First-principles data

Crystal	Space group	Case	Functional	Effective mass of electrons [m0]
Br₆PdSr	R3̄	-	GLLB-SC	2.28
Cd₂MgSe₃	P3m1	in the MgCd₂S₃ lattice	WC	0.11